DFT results

Q: What does PET-MAD-S 1.6 (machine-learned potential) give for Mg5STe3Se in Cm?
A: The speed of sound (shear waves, polycrystal) is 2.138 km/s and the Debye characteristic temperature from elastic data is 230.6 K.

Q: What does PET-OMat-S (machine-learned potential) give for Zr2GaSe3S in C2/m?
A: The speed of sound (shear waves, polycrystal) is 2.052 km/s and the Debye characteristic temperature from elastic data is 228.4 K.